Computed values

[CCSD(T)//ωB97X-D3(BJ)] vapor-phase AlCl₃(NH₃) splitting into neutral AlCl₃ and NH₃ fragments (remark: not checked against measurements): ΔE_diss(0 K) = 1.58 eV